Simulation summary

Calculations on the Zr_Si-S_O associate in alpha-quartz SiO2 (charge state 0) with r2SCAN (remark: such values missed their lab check) yield an initial-state O 1s binding-energy shift from the perfect crystal (one atom 3.6 Å from the defect's centre) of -0.03 eV, an initial-state O 1s binding-energy shift from the perfect crystal (one atom 3.8 Å from the defect's centre, the lower in value of 2 sorts there) of -0.16 eV, an initial-state O 1s binding-energy shift from the perfect crystal (one atom 3.8 Å from the defect's centre, the higher in value of 2 sorts there) of -0.06 eV, an initial-state Si 2p binding-energy shift from the perfect crystal (one atom 3.8 Å from the defect's centre) of -0.01 eV, an initial-state Si 2p binding-energy shift from the perfect crystal (one atom 3.9 Å from the defect's centre) of -0.15 eV and an initial-state O 1s binding-energy shift from the perfect crystal (one atom 3.9 Å from the defect's centre) of -0.17 eV.